Computed values

Compound, Symmetry, Functional, Electron band mass [m0]
CsLiCdP2O7, No. 26, DFT-r2SCAN, 0.58
Rb3K4NaCl8, No. 166, r²SCAN+rVV10, 0.45
RbCuH2, No. 227, DFT-r2SCAN, 0.26
Na2Zn2O3, P21/c, DFT-r2SCAN, 0.29
FrGaHP3O10, No. 5, DFT-r2SCAN, 0.48
Ba3PuSe7, No. 44, r²SCAN+rVV10, 14.00
strontium metagermanate (SrGeO3), No. 15, DFT-r2SCAN, 0.43
Rb7O2I3, Cmmm, r²SCAN+rVV10, 0.35
(I2)(AsF6), No. 12, r²SCAN+rVV10, 17.00
C11H14N2OS, P-1, r²SCAN+rVV10, 15.00
ZrSnO4, No. 88, DFT-r2SCAN, 0.53
RbPdPSe4, No. 140, r²SCAN+rVV10, 0.58
SrBiO2I, No. 63, DFT-r2SCAN, 0.57
C26H46Si2, P-1, r²SCAN+rVV10, 5.20
C16H13NO4S, No. 2, r²SCAN+rVV10, 3.90
GaRhTaO6, No. 102, DFT-r2SCAN, 5.60
K2TlMoCl8, No. 10, r²SCAN+U+rVV10, 3.90
K2LiCdBr5, No. 36, r²SCAN+rVV10, 0.43
C31H16BF13N2, P1, r²SCAN+rVV10, 11.00
Bi2Ge2O7, C2/m, DFT-r2SCAN, 0.53
Li3BaFeN3, No. 148, DFT-r2SCAN, 3.60
Cs2Rb2OCl2, No. 139, r²SCAN+rVV10, 0.46
CsK2IrO2, No. 58, r²SCAN+rVV10, 17.00
ZrSn2Se4, No. 55, r²SCAN+rVV10, 0.68
Rb3BeH5, No. 140, DFT-r2SCAN, 0.98
RaMn(CO3)F2, P63/m, r²SCAN+U, 0.51
H6Si2O, No. 19, r²SCAN+rVV10, 0.88
BaCa2ZnF8, No. 2, DFT-r2SCAN, 0.61
C16H20Cl2FeMnN6O2, No. 2, r²SCAN+rVV10, 2.10
LaCuSnTeSe2, No. 63, r²SCAN+rVV10, 0.59
La2MgS4, No. 122, DFT-r2SCAN, 1.00
CsZnAlF6, No. 74, DFT-r2SCAN, 0.52